hexagonal perovskite Ba3MgSb2O9 by r2SCAN => enthalpy of formation -2.53 eV per atom
Y2Si2O7 (P21/c) by r2SCAN => mass per unit volume 4.01 g/cc, signed distance to the hull of all other phases (positive above) 15 meV per atom, cohesive energy 6.90 eV per atom; vs expt.: Y2Si2O7 (phase not stated): density = 4.06 g/cm³
CuNi2Te4 (Fd-3m) by r2SCAN => net magnetic moment μ 0.00 μB/atom
K2NiF4-type Sr2MnO4 by r2SCAN => elongation of the crystal's equilibrium form 1, Wulff shape flatness 1.58, fraction of the Wulff shape covered by the predominant {hkl} family 45 %, mean surface energy of the equilibrium morphology 0.95 J/m², formation energy E_f of 5 nm NPs -2.667 eV per atom, equilibrium crystal shape (ECS) sphericity Ψ 0.85
Cu8Sn3GeS12 (P1) by B3LYP => net magnetic moment μ 0.00 μB/atom
BiSbSe3 (Pnma), Cl replacing Se by the study of a defect in HSE06 (with r2SCAN+rVV10's lattice and size correction) => HSE06 defect acceptor level above the VBM 1.36 eV, depth of the deepest CTL from the closest band edge (HSE06 hybrid functional) 0.08 eV, Cl donor level below the conduction band minimum (HSE06) 0.08 eV
CdSe (P3221) by r2SCAN+rVV10 => enthalpy of formation -0.67 eV per atom; vs expt.: CdSe (P63mc): formation enthalpy = -0.7504 eV/atom
ScSbS3 (P21/m) by r2SCAN+rVV10 => bulk modulus B0 36 GPa
Zn4Sn3WP16O48 (P1) by r2SCAN => bulk modulus B0 36 GPa
LaPt2Al2 (P4/nmm) by PBEsol => net magnetic moment μ 0.00 μB/atom
Ba3SiS5 (Pnma), (2 1 0)-oriented surface by r2SCAN => surface energy per unit area 0.46 J/m²
Hg12Cd11AuO24 (C2/m) by r2SCAN => mass per unit volume 9.31 g/cc, signed distance to the hull of all other phases (positive above) 32 meV per atom, cohesive energy 2.63 eV per atom, DOS at EF 0.04 per eV per atom
BiSc3S6 (P21/m) by HSE06 => net magnetic moment μ 0.00 μB/atom
In3GaO6 (Ia-3), neutral vacant O site, O-rich by r2SCAN => formation energy 4.15 eV
Al2SiTe (C2/m) by HSE06 => calculated band-gap energy 0.47 eV
Cu2MgSiTe2S2 (C2) by r2SCAN => bulk modulus B0 64 GPa